GGA-PBEsol predicts that wurtzite Ga0.75Sc0.25N alloyed with B at 4.17% of the cation sites (zero stress, one Ga34Sc12B2N48 special quasirandom structure (SQS)) (remark: the same calculation in r2SCAN+rVV10 missed its lab check) has an optical permittivity perpendicular to c of 6.20 and an optical permittivity along c of 6.43.
r²SCAN+rVV10 gives wurtzite GaN co-doped with Ca (4.17% of cation sites) and Hf (4.17% of cation sites) (zero stress, one Ga44Ca2Hf2N48 special quasirandom structure (SQS)) (remark: this method missed its lab check) an optical permittivity perpendicular to c of 5.50 and an optical permittivity along c of 5.68.
r²SCAN predicts that wurtzite AlN co-doped with Ca (25% of cation sites) and Ge (25% of cation sites) (zero stress, one Al24Ca12Ge12N48 special quasirandom structure (SQS)) (remark: the same calculation in r2SCAN+rVV10 missed its lab check) has an optical permittivity perpendicular to c of 4.92 and an optical permittivity along c of 5.01.
r²SCAN+rVV10 predicts that wurtzite AlN co-doped with Mg (8.33% of cation sites) and Zr (8.33% of cation sites) (zero stress, one Al40Mg4Zr4N48 special quasirandom structure (SQS)) (remark: this method missed its lab check) has an optical permittivity perpendicular to c of 4.57 and an optical permittivity along c of 4.82.
r²SCAN predicts that wurtzite GaN with Sr on 4.17% of the cation sites and Si on 4.17% of the cation sites (stress-free, one quasi-random Ga44Sr2Si2N48 cell) (remark: the same calculation in r2SCAN+rVV10 missed its lab check) has an optical permittivity perpendicular to c of 5.43 and an optical permittivity along c of 5.58.
r²SCAN predicts that wurtzite Ga0.75Sc0.25N alloyed with La at 16.7% of the cation sites (zero stress, one Ga28Sc12La8N48 special quasirandom structure (SQS)) (remark: the same calculation in r2SCAN+rVV10 missed its lab check) has an optical permittivity perpendicular to c of 6.35 and an optical permittivity along c of 6.43.
HSE gives wurtzite ZnO co-doped with Li (25% of cation sites) and Al (25% of cation sites) (zero stress, one Zn24Li12Al12O48 special quasirandom structure (SQS)) (remark: the same calculation in r2SCAN+rVV10 missed its lab check) an optical permittivity perpendicular to c of 3.19 and an optical permittivity along c of 3.24.
HSE gives wurtzite AlN with Be on 4.17% of the cation sites and Hf on 4.17% of the cation sites (stress-free, one quasi-random Al44Be2Hf2N48 cell) (remark: the same calculation in r2SCAN+rVV10 missed its lab check) an optical permittivity perpendicular to c of 4.26 and an optical permittivity along c of 4.46.
GGA-PBEsol gives wurtzite AlN co-doped with Ca (8.33% of cation sites) and Si (8.33% of cation sites) ((0001) film, biaxial strain ε = +2%, one quasi-random cation arrangement in an Al40Ca4Si4N48 cell) (remark: the same calculation in r2SCAN+rVV10 missed its lab check) an optical permittivity perpendicular to c of 4.79 and an optical permittivity along c of 4.96.
HSE gives wurtzite Al0.83Sc0.17N alloyed with Ga at 50% of the cation sites (zero stress, one Ga24Al16Sc8N48 special quasirandom structure (SQS)) (remark: the same calculation in r2SCAN+rVV10 missed its lab check) an optical permittivity perpendicular to c of 4.91 and an optical permittivity along c of 5.06.
r²SCAN+rVV10 gives wurtzite GaN alloyed with Lu at 8.33% of the cation sites ((0001) film, biaxial strain ε = -3%, one quasi-random cation arrangement in a Ga44Lu4N48 cell) (remark: this method missed its lab check) an optical permittivity perpendicular to c of 5.37 and an optical permittivity along c of 5.73.
r²SCAN+rVV10 predicts that wurtzite GaN co-doped with Ca (25% of cation sites) and Si (25% of cation sites) (zero stress, one Ga24Ca12Si12N48 special quasirandom structure (SQS)) (remark: this method missed its lab check) has an optical permittivity perpendicular to c of 5.25 and an optical permittivity along c of 5.28.
r²SCAN+rVV10 predicts that wurtzite AlN with Ca on 8.33% of the cation sites and Zr on 8.33% of the cation sites ((0001) film at +2% biaxial strain, one quasi-random Al40Ca4Zr4N48 cell) (remark: this method missed its lab check) has an optical permittivity perpendicular to c of 4.72 and an optical permittivity along c of 4.93.
r²SCAN+rVV10 predicts that wurtzite GaN co-doped with Mg (16.7% of cation sites) and Hf (16.7% of cation sites) (zero stress, one Ga32Mg8Hf8N48 special quasirandom structure (SQS)) (remark: this method missed its lab check) has an optical permittivity perpendicular to c of 5.57 and an optical permittivity along c of 5.76.
r²SCAN gives wurtzite AlN with Mg on 12.5% of the cation sites and compensating vacancies on 4.17% of the N sites (stress-free, one quasi-random Al42Mg6N46 cell) (remark: the same calculation in r2SCAN+rVV10 missed its lab check) an optical permittivity perpendicular to c of 4.40 and an optical permittivity along c of 4.65.
HSE predicts that wurtzite AlN co-doped with Zn (16.7% of cation sites) and Si (16.7% of cation sites) (zero stress, one Al32Zn8Si8N48 special quasirandom structure (SQS)) (remark: the same calculation in r2SCAN+rVV10 missed its lab check) has an optical permittivity perpendicular to c of 4.35 and an optical permittivity along c of 4.52.
LDA gives wurtzite AlN with Lu on 33.3% of the cation sites ((0001) film at +1% biaxial strain, one quasi-random Al32Lu16N48 cell) (remark: the same calculation in r2SCAN+rVV10 missed its lab check) an optical permittivity perpendicular to c of 5.44 and an optical permittivity along c of 5.67.
r²SCAN gives wurtzite GaN with Sc on 25% of the cation sites, with the dopants filling whole columns along c (stress-free, Ga36Sc12N48 cell) (remark: the same calculation in r2SCAN+rVV10 missed its lab check) an optical permittivity perpendicular to c of 5.68 and an optical permittivity along c of 5.76.
GGA-PBEsol predicts that wurtzite-type Al0.75Sc0.25N doped with hafnium on 4.17% of the cation sites and carbon on 4.17% of the anion sites (zero stress, one Al34Sc12Hf2C2N46 special quasirandom structure (SQS)) (remark: the same calculation in r2SCAN+rVV10 missed its lab check) has an optical permittivity perpendicular to c of 5.44 and an optical permittivity along c of 5.88.
GGA-PBEsol gives wurtzite GaN alloyed with In at 8.33% of the cation sites ((0001) film, biaxial strain ε = -2%, one quasi-random cation arrangement in a Ga44In4N48 cell) (remark: the same calculation in r2SCAN+rVV10 missed its lab check) an optical permittivity perpendicular to c of 5.88 and an optical permittivity along c of 6.24.
r²SCAN+rVV10 gives wurtzite AlN co-doped with Ca (8.33% of cation sites) and Hf (8.33% of cation sites) ((0001) film, biaxial strain ε = +3%, one quasi-random cation arrangement in an Al40Ca4Hf4N48 cell) (remark: this method missed its lab check) an optical permittivity perpendicular to c of 4.67 and an optical permittivity along c of 4.88.
GGA-PBEsol predicts that wurtzite Al0.75Sc0.25N alloyed with La at 8.33% of the cation sites ((0001) film, biaxial strain ε = -2%, one quasi-random cation arrangement in an Al32Sc12La4N48 cell) (remark: the same calculation in r2SCAN+rVV10 missed its lab check) has an optical permittivity perpendicular to c of 5.78 and an optical permittivity along c of 5.95.
HSE gives wurtzite Al0.67Sc0.33N co-doped with Mg (4.17% of cation sites) and Hf (4.17% of cation sites) (zero stress, one Al28Sc16Hf2Mg2N48 special quasirandom structure (SQS)) (remark: the same calculation in r2SCAN+rVV10 missed its lab check) an optical permittivity perpendicular to c of 4.83 and an optical permittivity along c of 5.08.
HSE gives Al0.75Sc0.25N (wurtzite), Hf content 6.25% of cation sites, compensating cation vacancies 2.08% of cation sites (zero stress, one Al32Sc12Hf3N48 special quasirandom structure (SQS)) (remark: the same calculation in r2SCAN+rVV10 missed its lab check) an optical permittivity perpendicular to c of 4.76 and an optical permittivity along c of 5.02.